Calculated properties

1. formation of cyclo[C(CC)CCCCHCH]* and H* from cyclo[C(CC)CCHCCHCH]* on the Ru(10-11) facet: RPBE//rev-vdW-DF2 (remark: not checked against measurements) reaction energy (each species adsorbed separately) 0.33 eV
2. aminated monoclinic HfO2(001) with 3.8 nm⁻² of bridging NH2 and 3.8 nm⁻² of bridging OH, etch step *Hf + *OH + HBr(g) → *Hf-Br + H2O(g) (HBr turning OH into H2O), surface area of 1.06 nm² per cell: r2SCAN+rVV10 (remark: not checked against measurements; the surface is metastable, as it has a lower form) adsorption energy before reaction (negative if bound) -0.33 eV
3. low-density amorphous structure of InGaZnO4 at 5.24 grams per cubic centimetre, Zn atom (bonded to 4 O at 1.90 to 2.14 Å), defect-free, melt-quenched sample 7: r2SCAN with semicore states (remark: such values missed their lab check; a learned potential made the glass) quadrupole coupling C_Q of ⁶⁷Zn -23.9 MHz
4. CaAg2Ge2 (space group I4/mmm): PBEsol + Boltzmann transport (remark: the same calculation in r2SCAN missed its lab check) electron mean free path at 295 K, as ρλ over the phonon-limited resistivity (along a) 13.5 nm, electron mean free path at 295 K, as ρλ over the phonon-limited resistivity (along c) 15.2 nm, current-weighted electron mean free path at 295 K (along a) 14.3 nm, current-weighted electron mean free path at 295 K (along c) 15.1 nm
5. the reaction CH2C(C)O* → CHC(C)O* + H* on Mo(111): RPBE//rev-vdW-DF2 activation barrier from the adsorbed reactant 1.10 eV
6. a-SiO2 (4.1 OH/nm²), etch step (*O)SiF3 + COF2(g) → *OCOF + SiF4(g) (COF2 breaking the last Si-O back bond; once the site has reacted with 2 HF), surface Si with pre-reaction bonds to F of 1.56, 1.57 and 1.57 Å and to O of 1.60 Å, of which the 1.60 Å one breaks, lateral cell area 1.45 nm²: transition-state theory on HSE06-D3(BJ)//r2SCAN+rVV10 (remark: r2SCAN+rVV10 missed its lab check on barriers; one patch of a glass that a learned potential made; one site of one small amorphous model; the surface is metastable, as it has a lower form) log10 of the rate of crossing the barrier in s⁻¹ (from the gas at 1 Torr, per free site, 25 °C) -26.1, log10 of the rate of crossing the barrier in s⁻¹ (from the gas at 1 Torr, per free site, 250 °C) -14.8, log10 of the rate of crossing the barrier in s⁻¹ (from the gas at 1 Torr, per free site, 600 °C) -8.6, log10 of the rate constant of crossing the barrier in s⁻¹ (from the adsorbed state, 25 °C) -21.3, log10 of the rate constant of crossing the barrier in s⁻¹ (from the adsorbed state, 250 °C) -7.6, log10 of the rate constant of crossing the barrier in s⁻¹ (from the adsorbed state, 600 °C) -0.2
7. Te-doped InP (F-43m, 6.25% of P sites substituted, 1.2×10²¹ cm⁻³), ordered neutral dopants, r2SCAN+rVV10 lattice parameters of the pristine host, spin-orbit coupling neglected: r2SCAN (remark: not checked against measurements) Fermi level above the conduction band edge (undoped host with as many electrons in rigid bands) 1.031 eV, density of states at the Fermi level (undoped host with as many electrons in rigid bands) 7.6e+21 per eV per cm³
8. 4H-silicon carbide, (Vac_C–Vac_Si) defect complex, hk pair with h on the Si sublattice and k on the C sublattice, net magnetic moment 1 μB when the charge is +1 and 2 μB when it is 0: HSE06 + one-dimensional multiphonon theory (remark: the spin is unsure; may be a broken-symmetry spin state; other routes probably dominate; such values missed their lab check badly, and real capture can be far faster) direct multiphonon capture cross-section at 300 K (hole capture at charge 0) 1.9e-18 cm², direct multiphonon capture cross-section at 150 K (hole capture at charge 0) 1.7e-18 cm², direct multiphonon capture cross-section at 450 K (hole capture at charge 0) 2.9e-18 cm², direct multiphonon capture coefficient at 300 K (hole capture at charge 0) 1.7e-11 cm³/s, activation energy of the capture cross-section near 300 K (hole capture at charge 0) 0.02 eV
9. Si(100)-(2×1):Br with one Br per dimer Si atom, recoil ejection of Br from the surface, outermost Br atom with 1 Br-Si bond to the surface, 4.879 eV recoil along the outward surface normal, 1.18 nm² cell, 0 K, single trajectory: r2SCAN molecular dynamics force pulling the Br back (at 16.14 fs) 2.34 eV/Å, force pulling the Br back (at 34.81 fs) 2.22 eV/Å, force pulling the Br back (at 53.45 fs) 1.98 eV/Å, force pulling the Br back (at 81.28 fs) 1.41 eV/Å, force pulling the Br back (at 121.02 fs) 0.35 eV/Å
10. hydroxylated α-Al2O3(0001) (15.3 bridging OH/nm²), ordered monolayer of the aminosilane C16H21NSi (O-H* + R-SiMe2(NMe2) → O-SiMe2R* + HNMe2, R = biphenyl-4-yl), surface density 2.04 molecules per nm², 2 in each cell: optB88-vdW on rev-vdW-DF2 geometries (remark: not checked against measurements) reaction energy per molecule (from the uncoated surface and the gas, negative if favourable) -1.25 eV
11. NF3 on unpassivated, bare W(110), coverage 0.88 per nm², reacted: split into N (on W) and 3 × F (on W), 3 F-N bonds opened: rev-vdW-DF2 (remark: the same calculation in r2SCAN+rVV10 missed its lab check; other products may be lower) reactive adsorption energy from the gas (negative if exothermic) -11.55 eV
12. OH adsorbed on hydroxylated wurtzite ZnO(10-10), with 3.0 terminal OH, 3.0 bridging OH and 3.0 H2O per nm², associative (non-dissociative) adsorption at 0.75 nm⁻²: r2SCAN+rVV10 (remark: the gap nearly closes, so it's sensitive to the cell and method; at best metastable, as a reacted form is lower in r2SCAN+rVV10) shortest bond from adsorbate O to surface Zn 2.02 Å, largest change in O-H bond length on adsorption -0.009 Å